Crystal, System, Functional, Remark, Activation barrier relative to the adsorbed reactant [eV]
reaction Rh(chd)* → Rh* + chd* on Rh(211), "chd: 1,3-cyclohexadiene", optB88-vdW//rev-vdW-DF2, the same calculation in rev-vdW-DF2 missed its lab check, 0.81